First-principles data

[HSE06 hybrid DFT] a-HfO2/a-In2O3 interface with a nearby oxygen vacancy, 2.4 Å into the amorphous In2O3 from interface 1, total charge 0, reaction: the O vacancy + H2 → 2 H on its cations (remark: one path at one site in one model; a route with other bond changes is lower; an end point may not be fully relaxed; may include a change elsewhere in the stack; not checked against measurements): reverse activation energy = 0.91 eV
[r2SCAN meta-GGA] N_O defect in a-In-Ga-Zn-O with a cation ratio of In:Ga:Zn = 1:1:4, q = -1, nitride configuration, d(N–Ga) = 1.88 Å, d(N–Zn) = 1.92, 1.95, 2.02 Å (remark: a learned potential made the glass): highest harmonic vibrational frequency of the defect atoms (host fixed) = 672 cm⁻¹, atoms-in-molecules (AIM) charge on that nitrogen atom = -1.55 e
[PBEsol ΔSCF on r²SCAN+rVV10 geometries] Mo(110) (clean surface), C atom (in C2H5; bonded to 3 H and C, and to Mo of the surface) of reacted GaEt3 (split into C4H10Ga (on Mo) and C2H5 (on Mo)), adsorption density 0.89 nm⁻² (remark: not checked against measurements; other products may be lower): C 1s CLS (reference: C bonded to 3 H and C in gas-phase Et3Ga, work function φ of the adsorbate-free surface added) = -0.58 eV
[r²SCAN+rVV10] amorphous HfO2 with a starting OH coverage of 6.7 nm⁻² and an adsorbed HF loading of 5.0 nm⁻², removal of one surface atom as HfF4(g), periodic surface cell, 1.20 nm² in area (remark: not checked against measurements; a rebuilt layer, which a real surface needn't reach; an upper bound; one patch of a glass that a learned potential made): energy of removal at the most favourable site found, using surface ligands where any are needed = 3.94 eV
[B2GP-PLYP-D3(BJ)//ωB97X-D3(BJ)] removal of one hydrogen atom from an isolated CF3SO3H molecule to leave CF3SO3, parent molecule: trifluoromethanesulfonic acid (remark: not checked against measurements): bond strength (BDE, 0 K) = 4.63 eV
[CCSD(T) with measured sublimation enthalpies and rev-vdW-DF2's formation energy of the solid] reaction NbCp(CO)4(g) + Si2H6(g) → NbSi2(s) + 5/3 CH3CCH(g) + 4 CO(g) + 13/6 H2(g): enthalpy of reaction at 298 K = 1.84 eV
[HSE06-D3(BJ)//r²SCAN+rVV10] clean (0001)-oriented α-Al2O3 slab, reaction Al* + ZrCl4(g) → [1 Zr in Al's place, with 1 Cl adsorbed]* + AlCl3(g) at a top Al atom (originally bonded to 3 O), periodic surface cell, 1.37 nm² in area (remark: not checked against measurements): conversion reaction energy = -0.54 eV
[RPBE//r²SCAN+rVV10] otherwise adsorbate-free Si0.5Ge0.5(001) 2×1 surface, epitaxially strained to Si (−2.0%), reaction PH2* → PH* + H* (decomposition of an adsorbed fragment; the group's H moves to a surface Si atom that is two bonds from its site, and its P atom bonds to a surface Ge atom that is two bonds from its site) at the two atoms of one dimer (Si-PH2 and Si-H), slab model with a 2.36 nm² lateral cell (remark: r2SCAN+rVV10 missed its lab check on barriers; a state with two lone dangling bonds may have a lower, spin-polarized form; one random arrangement of the alloy; the reference surface relaxed to a lower form): Ea = 1.02 eV, reverse activation energy = 0.48 eV
[r2SCAN meta-GGA] glassy Ga2O3, Ga atom (neighbours O at 1.86, 1.87, 1.88 and 1.88 Å; nearest metal Ga at 3.18 Å; 4.46 Å from the defect) at an O vacancy (charge +1; the missing O was bonded to 3 Ga; nearest metals Ga at 1.7 Å, Ga at 2.0 Å, Ga at 2.8 Å, Ga at 3.1 Å and Ga at 3.4 Å) (remark: a learned potential made the glass; it may ionize in a larger cell; this form is never the stable one in HSE06): integrated s spin density within the atom's PAW sphere = 0.006 electrons, p-electron spin moment of the atom within its PAW sphere = 0.002 electrons, d contribution to the atomic spin moment inside the PAW sphere = 0.000 electrons
[ωB97X-D3(BJ)] reactant complex for CH3CH2OH + cyclo[OSiH2OSiH2OSiH2OSiH2] → CH3CH2OSiH2OSiH2OSiH2OSiH2OH in the gas phase, singlet; second reactant: a molecular model of a siloxane ring of four Si; surface modeled: silica: distance between the Si and O atoms that become bonded in the reaction = 3.12 Å, MBO of the Si–O bond that forms in the reaction = 0.03
[HSE06 hybrid DFT] quartz (SiO2) (P3_221), pair made of fluorine at the oxygen position and an oxygen vacancy defect, charge 0, spin 1/2, about C1 symmetry, nucleus: O with 2 Si at 1.62 to 1.65 Å, 1.65 Å from the atom with the most spin, the lower in isotropic coupling's size of 2 such: atomic p spin population ρp (PAW sphere) = 0.045 electrons
[CCSD(T)//ωB97X-D3(BJ)] gas-phase dissociative ionization e⁻ + GaH3(NMe3) → GaH3⁺ (as loosely held pieces) + NMe3 + 2 e⁻ (remark: not checked against measurements): reaction threshold energy from thermochemistry at 0 K = 11.44 eV
[DD-RSH-CAM] 4H-SiC (P6_3mc), interstitial copper (remark: a lower state may be missing; this method missed its lab check): highest thermodynamically stable charge state = 1 e, q_min (lowest stable charge state) = 0.00 e
[HSE06 on r²SCAN geometries] amorphous In-Ga-Zn-O (In:Ga:Zn = 1:3:2), Ga atom (neighbours O at 1.83, 1.84, 1.85 and 1.87 Å; nearest metal Ga at 3.04 Å; 4.5 Å from the defect) at an O vacancy (charge +1; the missing O was bonded to 2 In and 1 Ga; nearest metals In at 1.6 Å, In at 2.3 Å, Ga at 2.8 Å, Zn at 3.3 Å and Ga at 3.4 Å) (remark: not checked against measurements; a learned potential made the glass; this method's Ga and In couplings were 30 to 70% too small in two measured radicals; the isotropic part lacks core polarization; this form is never the stable one in HSE06): ⁶⁹Ga isotropic hyperfine coupling constant = 48.0 MHz, principal hyperfine parameter Aii(⁶⁹Ga), smallest by absolute value = 45.7 MHz, principal ⁶⁹Ga HFCC (middle in magnitude) = 45.9 MHz, principal ⁶⁹Ga hyperfine coupling constant of largest magnitude = 52.5 MHz
[ωB97M-V//ωB97X-D3(BJ)] dissociative electron attachment to gas-phase HfCl(OH)3 producing HfCl(OH)2⁻ and OH (remark: not checked against measurements): reaction threshold energy from thermochemistry at 0 K = 4.97 eV
[r²SCAN with semicore states] amorphous InGaZnO4 of low density (5.53 g/cm³), O atom (bonded to 1 Ga and 3 Zn at 1.84 to 2.14 Å), defect-free, quenched sample 4 (remark: such values missed their lab check; a learned potential made the glass): ¹⁷O quadrupole coupling constant (C_Q) = -4.17 MHz